Computed values

[PBE+D3(BJ)] Zn2STe (space group P3m1) (remark: doubtful: the gap is so narrow that the bands may be inverted): directionally averaged hole effective mass (harmonic mean) = 0.237 mₑ
[RPBE] CdHgZn2Se2Te2 (space group Pmm2), 1/1 superlattice: directionally averaged hole effective mass (harmonic mean) = 0.108 mₑ
[PBE+D3(BJ)] AsSI (space group Pnma): directionally averaged hole effective mass (harmonic mean) = 0.508 mₑ
[PBE] MgSiS3 (space group Cc): directionally averaged hole effective mass (harmonic mean) = 1.929 mₑ
[rSCAN] SnGeSi4 (space group I-4m2), 1 + 1 superlattice: directionally averaged hole effective mass (harmonic mean) = 0.164 mₑ, Voigt–Reuss–Hill shear modulus = 55.94 GPa, E_VRH = 136.3 GPa, maximum zone-centre vibrational frequency of the computational cell = 464.8 cm^-1, Poisson's ratio (Voigt–Reuss–Hill average) = 0.218, HV (empirical estimate) = 8.448 GPa
[PBEsol] MgZnO2 (space group Pmc2_1) (remark: doubtful): directionally averaged hole effective mass (harmonic mean) = 0.936 mₑ
[r²SCAN] BaSrZrTiO6 (space group Pmm2), 2/2 superlattice (remark: doubtful): directionally averaged hole effective mass (harmonic mean) = 1.444 mₑ
[r²SCAN] CsSnIClBr (space group Pmm2), 2/2 superlattice: directionally averaged hole effective mass (harmonic mean) = 0.107 mₑ
[revPBE+D3(BJ)] Al3AsSb2 (space group P3m1): directionally averaged hole effective mass (harmonic mean) = 0.175 mₑ
[rev-vdW-DF2] Mo2W2S4Se3Te (space group Pm), 2/2 superlattice: directionally averaged hole effective mass (harmonic mean) = 0.982 mₑ
[LDA] ZnCdTe2 (space group P3m1), 1/1 superlattice: directionally averaged hole effective mass (harmonic mean) = 0.121 mₑ
[PBE+D3(BJ)] Si2N2O (space group Cmc21): directionally averaged hole effective mass (harmonic mean) = 2.485 mₑ
[LDA] Sn2Ge2SSeTe2 (space group Pm), 2/2 superlattice: directionally averaged hole effective mass (harmonic mean) = 0.219 mₑ, Voigt–Reuss–Hill shear modulus = 22.16 GPa, E_VRH = 55.99 GPa, maximum zone-centre vibrational frequency of the computational cell = 262.4 cm^-1, Poisson's ratio (Voigt–Reuss–Hill average) = 0.264
[PBEsol] SrS2 (space group I4/mmm): directionally averaged hole effective mass (harmonic mean) = 0.815 mₑ
[r²SCAN] CsSnClBr2 (space group P4/mmm): directionally averaged hole effective mass (harmonic mean) = 0.071 mₑ
[PBE] Ca2TeSe (space group P4/mmm), 3/3 superlattice: directionally averaged hole effective mass (harmonic mean) = 0.352 mₑ